DFT results

Q: What does r²SCAN give for a Ga atom (bonded to 5 O; 3.77 Å from the defect) at an O vacancy holding one H (charge +1; as H on metal; the missing O was bonded to 1 In and 3 Zn; nearest metals Zn at 1.9 Å, Zn at 2.0 Å, In at 2.0 Å, Zn at 2.8 Å and Zn at 3.3 Å) in amorphous-phase InGaZnO₄ (remark: not checked against measurements; a learned potential made the glass; includes a lasting rearrangement of the glass; without the cell's charged background, about 0.2 eV higher per unit of positive charge; with the core hole its sign may differ)?
A: The initial-state Ga 1s binding-energy shift (relative to its element's mean in the defect-free film) is -0.22 eV and the initial-state Ga 1s binding-energy shift (relative to the same atom without the defect) is -0.06 eV.